First-principles data

When the Fe_i defect in low quartz (silicon(IV) oxide) (net spin 3 μB at charge -1 and 2 μB at charge -2, in a metastable form at charge -2) is calculated with HISS (remark: this method missed its lab check), the E(-1/-2) - E_VBM is 8.14 eV and the E_CBM - E(-1/-2) is 0.83 eV.
When the band of the bend of NH bonded to C and two Cu (the 2nd highest in wavenumber of 4 such; one mode per cell) at the reacting site after the step aniline → NHPh* + H* (aniline dissociates at a bond to H) on clean Cu(111) surface (0.9 nm² cell) is calculated with r2SCAN+rVV10 (remark: such values missed their lab check in r2SCAN+rVV10; the product may have lower forms), the harmonic frequency ω is 575 1/cm and the harmonic vibrational frequency upon H-to-D isotopic substitution is 531 1/cm.
When the gas-phase reaction InI2 → InI + I is calculated with a collision-limit estimate on r2SCAN-D4//PBE0-D3(BJ) (remark: not checked against measurements), the log10 of the upper limit to the high-pressure-limit rate constant (s⁻¹) at 200 °C is 2.4, the log10 of the upper limit to the high-pressure-limit rate constant (s⁻¹) at 300 °C is 4.6 and the log10 of the upper limit to the high-pressure-limit rate constant (s⁻¹) at 400 °C is 6.2.
We ran DFT (r2SCAN) on a near-interfacial (V_O + H) defect in the a-Al2O3/bixbyite In2O3(001) heterostructure (7.3 Å into the bixbyite In2O3 from interface 1) (remark: one site in one model; the passivant doesn't stay bonded at the defect; its depth differs with its charge; not checked against measurements) and found that its energy released on capturing an isolated hydrogen atom from vacuum (E_F − E_V = 0 in bixbyite In2O3) is 4.22 eV and its H removal energy referenced to the free atom at E_F = (E_c + E_v)/2 of bixbyite In2O3 (positive if bound) is 3.39 eV.
We ran r2SCAN+rVV10 on a shorted capacitor of polar (Pca21) Hf0.5Zr0.5O2 (001) between Ti-ended TiN(111) electrodes (8 cation planes thick, ordered alloy, rock-salt TiN strained to fit the film, abrupt single-domain model, polarization counted from cubic fluorite, with 1/2 O added for each outermost cation at its top interface, polarized toward the top interface) (remark: the same calculation in HSE06 missed its lab check) and found that its electron Schottky barrier height with polarization pointing away from the interface is 0.89 eV, its E_C − E_F at the interface that the polarisation points towards is 0.43 eV, its hole Schottky barrier height with polarization pointing away from the interface is 3.72 eV and its hole barrier height for polarization directed toward the interface is 4.18 eV.
When SiClN(CH3)2 adsorbed on Si-terminated ZrSi2(021) (axes c < a < b) is calculated with rev-vdW-DF2, the net atoms-in-molecules (AIM) charge of the adsorbate is -0.22 e, the adsorption-induced work function change at a coverage of one adsorbate per 0.92 nm² is -0.42 eV and the largest harmonic frequency of the adsorbed species is 3011 1/cm.
We ran r2SCAN ΔSCF on r2SCAN+rVV10 geometries on a surface Mo atom (bonded to 10 Mo, and to C of the adsorbate; level with the adsorbate-free surface's top heavy atom; one of 4 alike) beside intact adsorbed Ru(EtCp)2 on bare Mo(110) (coverage 0.89 per nm²) (remark: its lab check passed, but had no case like this; partly dissociated, with a bond stretched by over 18%) and found that its BE(Mo 3d5/2) relative to the Fermi edge with single-line experimental calibration is 227.75 eV, its Mo 3d5/2 binding energy shift relative to the substrate peak is -0.15 eV, its initial-state term of ΔE_B(Mo 3d5/2) relative to the substrate line is -0.05 eV and its screening component of the substrate-referenced molybdenum 3d5/2 binding-energy shift is -0.10 eV.
When the reaction Zr* + 4 F* + 3 SiCl4(g) → Zr vacancy + ZrFCl3(g) + 3 SiFCl3(g) at a top Zr atom (originally bonded to 6 F) on ZrF4 (β polymorph), (-111) surface (1.80 nm² cell) is calculated with rev-vdW-DF2//r2SCAN+rVV10 (remark: r2SCAN+rVV10 missed its lab check on which materials etch), the net reaction energy per atom removed is 1.26 eV.
We ran B2GP-PLYP-D3(BJ)//ωB97X-D3(BJ) on the electron-induced loss of a singly charged fluorine cation from gas-phase SbF2Br leaving neutral SbFBr and 2 free electrons (remark: not checked against measurements) and found that its reaction threshold energy from thermochemistry at 0 K is 22.08 eV.
We ran LC-ωPBE-D3(BJ)/SMD//B3LYP-D4 on the aqueous cleavage of the Si-H bond of Si(OSiH3)(SiH3)2-H (a cluster model of silicon's native oxide) by F⁻ (3 further explicit waters, etchant at 1 mol/L, associative path) (remark: this method missed its lab check; no saddle was found, so a constrained structure stands in for it) and found that its Gibbs free energy change at 25 °C from the separated reactants to transition state 1 (Si-F bond-forming step) is 50.9 kJ mol⁻¹.
When MoCp adsorbed on Si-terminated Mo3Si(110) is calculated with rev-vdW-DF2, the net atoms-in-molecules (AIM) charge of the adsorbate is 0.31 e, the adsorption-induced work function change at a coverage of one adsorbate per 1.35 nm² is -0.50 eV and the largest harmonic frequency of the adsorbed species is 3158 1/cm.
We ran DFT (r2SCAN) on an O atom (bonded to 2 In and 1 Ga; 3.37 Å from the defect) at an O vacancy (charge 0; the missing O was bonded to 2 In and 1 Ga; nearest metals In at 1.5 Å, Ga at 1.9 Å, Zn at 3.0 Å, In at 3.1 Å and Ga at 3.4 Å) in low-density non-crystalline InGaZnO4 (mass density 4.75 g/cm³) (remark: such values missed their lab check; a learned potential made the glass; includes a lasting rearrangement of the glass) and found that its oxygen-17 quadrupolar coupling C_Q is 5.30 MHz and its η (EFG) is 0.89.
When an O vacancy in a stack of amorphous SiO2 between Pt(111) electrodes (1.7 Å from the electrode's outer plane at interface 2, at a site bonded to 2 Pt + 1 Si, 9.9×10¹³ per cm²) is calculated with DFT (r2SCAN) (remark: one site in one model; includes a wider rearrangement of the stack; not checked against measurements), the defect formation energy at the electrode Fermi level, referenced to O2 molecules is 2.36 eV, the energy change on transferring O from this site to an interstitial site within the gate metal (negative if favorable) is 3.12 eV and the ΔE(O: this site → nearer interface), negative if favorable is 1.05 eV.
When substitutional hydrogen on an oxygen site, H_O, in amorphous indium gallium zinc oxide (In:Ga:Zn = 2:1:2) (mean over sites) is calculated with DFT (r2SCAN) (remark: a learned potential made the glass; not checked against measurements; leaves out levels buried in the valence band, so may be too shallow; some of its traps are shallow in r2SCAN, and may ionise in a larger cell), the occupied defect Kohn–Sham eigenvalue relative to the CBM, charge -1 is -0.20 eV.
We ran optB88-vdW//rev-vdW-DF2 on CH2CHCHCH2* + O* -> CH2CHCCH2* + OH* on Rh (211) (remark: the same calculation in rev-vdW-DF2 missed its lab check) and found that its reaction barrier referenced to the separately adsorbed reactants is 1.75 eV.
We ran HISS on Se_Si-V_Si in diamond cubic elemental silicon [Fd-3m, no. 227] (net spin 2 μB at charge 0 and 1 μB at charge -1) (remark: the spin is unsure) and found that its configuration-coordinate difference ΔQ between the q = 0 and q = -1 equilibrium geometries is 2.16 amu^½ Å and its largest atom displacement on changing charge state, 0/-1 is 0.19 Å.